Compound; Symmetry; Functional; Formation enthalpy [eV per atom]
Rb3Te2Se; P3; r2SCAN; -1.05